Crystal	Symmetry	System	Method	Remark	A$_{iso}$(¹⁸⁹Os) [MHz]
beta-Si3N4	P63/m	Os on Si's site, charge +2, spin 1, about Cs symmetry, nucleus: Os with 4 N at 1.81 to 1.89 Å, part of the defect and with the most spin	DD-PBE0 on HSE06 geometries	transition-metal guests' couplings missed their lab check; the ground state is unsure; much of the isotropic part may be the PAW potential's error; the PAW potential made test molecules' isotropic parts too large; the orbital term is left out, and may be large; the isotropic part lacks core polarization	-267